First-principles data

SrTeO3 (C2) by DFT-r2SCAN -> elastic constant C11 63.3 GPa, elastic constant C12 21.7 GPa, elastic constant C13 23.9 GPa, elastic constant C22 87.6 GPa, elastic constant C23 26.8 GPa, elastic constant C33 48.7 GPa
monoclinic MgAg2Zn2 intermetallic (C2/m, #12) by DFT-r2SCAN -> elastic constant C11 142 GPa, elastic constant C12 75.6 GPa, elastic constant C13 46.0 GPa, elastic constant C22 99.2 GPa, elastic constant C23 68.6 GPa, elastic constant C33 152 GPa